Task: estimate the ωB97M-V//ωB97X-D3(BJ) result for the gas-phase oxidative addition of SiH2Cl2 to W(CO)5 to form W(SiH2Cl)Cl(CO)5 (remark: this method missed its lab check on transition metals' reaction enthalpies).
Answer: reaction enthalpy at 298 K -54.2 kJ/mol, Gibbs energy of reaction at 100 °C and 1 bar 7.4 kJ/mol, Gibbs energy of reaction at 200 °C and 1 bar 24.4 kJ/mol, Gibbs energy of reaction at 300 °C and 1 bar 41.2 kJ/mol and Gibbs energy of reaction at 400 °C and 1 bar 57.9 kJ/mol

Task: estimate the r2SCAN+rVV10//rev-vdW-DF2 result for the decomposition of HCOOH* to HCOO* + H* on the (0001) surface of ruthenium precovered with ethylbenzene at 1.3 molecules per square nanometer (1.59 nm² cell, PhEt: ethylbenzene) (remark: the same calculation in rev-vdW-DF2 missed its lab check on clean surfaces' barriers).
Answer: activation barrier from the adsorbed reactant 0.21 eV and reverse activation barrier from the separately adsorbed products 1.61 eV

Q: What does r2SCAN-D4/SMD//B3LYP-D4 give for the aqueous cleavage of the Hf-O bond of Hf(OH)3-OTi(OH)3 (a cluster model of doped or mixed HfO2) by H2O2 (keeping its O-O bond) (+3 explicit H₂O, c(etchant) = 1 mol/L, metal first coordinates the entering group, alternative to the most favorable path found) (remark: this method missed its lab check; the metal has fewer neighbors than in many solids, so may react far more easily than its film; the metal may hold too few waters; ωB97M-V's barriers on metals are below measured ones; forms with a further bridge, which can be much lower, were left out)?
A: The Gibbs energy barrier at 25 °C (largest rise from the reactants or any minimum reached first) is 76.3 kJ/mol.

Q: What does PBE0-D3(BJ)/SMD//B3LYP-D4 give for the reaction H3PO4 + GeH2(OH)(GeH3) → H2O + P(O)(OH)2(OGeH2GeH3) in aqueous solution (non-ionized species at 1 mol·L⁻¹ in pure water, solvent not modeled explicitly) (remark: checked against only a few measurements)?
A: The Gibbs energy of reaction at 25 °C is -14.7 kJ/mol.